[GAM] Bi3 In6 Se1 Te2 in C2/m, #12: formation enthalpy = 0.04 eV per atom
[DFT (PBEsol)] CdMg2STe2 in C222: direction-averaged hole mass mh (harmonic mean) = 0.487 m_e